La3CoSb (Pm-3m) / optB88-vdW / lowest optical-branch frequency at the BZ center (negative for an imaginary mode): 42.78 cm⁻¹
HgZnSe2 (I-42d) / r2SCAN+SOC / mh* (harmonic average over directions): 0.117 m_0
Na2LiAgAu2C6 (C2) / HSE06 / cell volume per atom: 20.2 Å^3/atom
GdTaSbO (P4/nmm) / SevenNet-l3i5 (machine-learned potential) / cell volume per atom: 20.4 Å^3/atom
LuScO2 (R-3m) / LDA+U / theoretical energy band gap: 0.00 eV
Ba8SiGe3O16 (Pm) / r2SCAN / effective mass of electrons: 0.44 m_0
La2InN (P63/mmc) / PET-OMat-S (machine-learned potential) / c44: 21.07 GPa / Poisson's ratio (Hill): 0.330 / aggregate compressional wave velocity VP: 3.566 km s⁻¹ / transverse wave speed cT in a polycrystalline solid: 1.797 km s⁻¹ / Debye temperature (elastic): 203.6 K
CuCd2GaSe4 (I-4) / PET-MAD-S 1.6 (machine-learned potential) / lowest optical-branch frequency at the BZ center (negative for an imaginary mode): 49.14 cm⁻¹
AgIn2NiBiSb (C2), at 4 GPa / PBEsol+DMFT / largest persistent d-electron local moment in the paramagnet: 0.045 Bohr magnetons / maximum instantaneous local moment of a d shell: 0.957 Bohr magnetons / quasiparticle mass renormalisation: 1.116
CaLaIrCu (Amm2) / HSE06 / DOS within ~0.2 eV of EF: 0.472 states/eV per atom / Fermi-surface average of vF: 4.880 10⁵ m/s / G_Hill: 28.46 GPa / Hill Young's modulus EH: 74.03 GPa / Poisson's ratio (Hill): 0.301 / aggregate compressional wave velocity VP: 3.631 km s⁻¹
half-Heusler lithium zinc arsenide (F-43m), under 6 GPa pressure / PBEsol (remark: doubtful) / average electronic part of the relative permittivity: 11.42 / n∞ (orientational average): 3.380
CaSnTe2 (P4/mmm) / r2SCAN / ΔHf: -1.09 eV/atom